Computed values

At the hybrid DFT (HSE06) level, antimony replacing tin (Sb_Sn) (next to 3 Ni and 3 Pd) in trigonal PdAuNiSn2 (space group P3m1, No. 156) (1 in every 12 substituted) shows a substitutional energy of 0.29 eV.
At the DFT (PBEsol) level, antimony replacing niobium (Sb_Nb) in A15 Nb3Sn (space group Pm-3n, No. 223) (1 in every 24 substituted) shows a substitutional energy of 0.32 eV.
At the PET-OMAD-S (machine-learned potential) level, tin replacing aluminum (Sn_Al) in L21 NbRu2Al (1 in every 8 substituted) shows a substitutional energy of 1.35 eV.
At the AM05 level, Cl substituting for Se (site 2 of 4) in KAsSe2 (space group Cc) (1 in 16) (remark: doubtful: it includes the strain energy of another functional's geometry) shows a substitutional energy of -0.14 eV.